| Formula | Space group | Functional | Density of states within about 0.2 eV of the Fermi energy [states/eV per atom] |
|---|---|---|---|
| SrHfH6 | R-3m | DFT-PBE | 0.063 |